First-principles data

## MgCuBaSe3 (space group #63)
DFT (r2SCAN) results
mean Bader basin volume (Ba): 26.4 Å³
mean Bader basin volume (Cu): 13.5 Å³
mean Bader basin volume (Mg): 6.2 Å³
mean Bader basin volume (Se): 33.2 Å³